At the ωB97X-D3(BJ) level, gaseous MoO2FCl (name: chlorofluorodioxomolybdenum) shows a distance from central Mo to ligand O of 1.657 Å, a Mo–F distance of 1.841 Å, a Mo–Cl distance of 2.244 Å, a Cl-Mo-F bond angle of 111 degrees, a Cl-Mo-O bond angle of 109 degrees and a F-Mo-O bond angle of 110 degrees.

According to DFT (r2SCAN), $\mathrm{F_{i}}$ in Ru$_{2}$Al$_{3}$ (I4/mmm) (ground-state configuration, F adjacent to 3 Al and 1 Ru, for HF reacting to give dissolved F and free H$_{2}$) (remark: not checked against measurements) has a solution energy without ZPE correction of 2.53 eV and a zero-point-corrected energy of solution ΔE$_{sol}$ of 2.47 eV.

At the harmonic transition-state theory on r²SCAN+rVV10//rev-vdW-DF2 level, CH$_{2}$CHCH* + O* -> CHCHCH* + OH* on Co (0001) (remark: the same calculation in rev-vdW-DF2 missed its lab check on barriers) shows a log10 of the forward rate constant in s⁻¹ at 200 °C, per site at unit coverages of 2.4, a log10 of the forward rate constant in s⁻¹ at 300 °C, per site at unit coverages of 4.3, a log10 of the forward rate constant in s⁻¹ at 400 °C, per site at unit coverages of 5.6 and a base-10 logarithm of the per-site reverse rate constant in s⁻¹ at 300 °C and unit coverages of 5.3.

According to one-shot HSE06 on r²SCAN+rVV10 orbitals and geometries, a free-standing HfO$_{2}$ slab (parent phase: tetragonal P42/nmc, orientation: (101), cation layers: 6) (indexed on a 3.6 × 3.6 × 5.2 Å cell, bare, doped with 1 Al for Hf and 1 F for O per 45 Å² cell, dopants in the second cation layer) (remark: not checked against measurements; the doped film is only metastable; the k-mesh can miss a band edge) has an ionisation energy at the face closer to the dopants of 7.30 eV, an energy from the valence band maximum to the vacuum level at the far face of 7.90 eV, an E$_{EA}$ at the dopant-side face of 1.90 eV, a χ (surface far from the dopants) of 2.50 eV and a calculated band gap (counting any surface states) of 5.41 eV.